| Compound | System | Method | Remark | Ru 3d5/2 XPS peak position on a Fermi-referenced binding-energy scale calibrated with one measured line [eV] | ΔBE(Ru 3d5/2) vs. the substrate peak [eV] |
|---|---|---|---|---|---|
| Ru(0001) with one hcp-bound O atom per four top-layer Ru atoms (2×2 periodicity) | surface Ru atom (bonded to 2 H, O and 9 Ru; 1.1 Å below the adsorbate-free surface's top heavy atom) beside reacted AsH3 (split into As (on Ru) and 3 × H (on Ru)), coverage 0.99 × 10¹⁴ cm⁻² | PBEsol ΔSCF on r²SCAN+rVV10 geometries | its lab check passed, but had no case like this; other products may be lower | 279.99 | -0.01 |